First-principles data

PBEsol predicts that Zn3Cu2Ni (P4/mmm) (remark: doubtful) has a polarization-averaged intraband plasma energy of 7.497 eV and a ħω_p,ab of 7.018 eV.
PBEsol predicts that Sc3NbO (Pm-3m) has a polarization-averaged intraband plasma energy of 3.810 eV, a direction-averaged ρλ of 9.800 10⁻¹⁶ Ω m², a Poisson's ratio (Voigt–Reuss–Hill average) of 0.284, a polycrystalline longitudinal sound velocity of 6.245 km/s, a polycrystalline shear wave velocity of 3.427 km/s and a Debye temperature derived from elastic moduli of 444.6 K.
PBEsol gives Al2GaN2P (P3m1) (-2.25% axial strain in the [11-20] direction) (remark: doubtful) a polarization-averaged intraband plasma energy of 2.535 eV and a direction-averaged ρλ of 40.85 10⁻¹⁶ Ω m².
r²SCAN gives GaRh2Ta (I4/mmm) (fixed HfRh2Ga cell) (remark: doubtful) a polarization-averaged intraband plasma energy of 3.323 eV, a ħω_p,ab of 2.477 eV and a bulk resistivity × MFP, basal plane of 23.75 10⁻¹⁶ Ω m².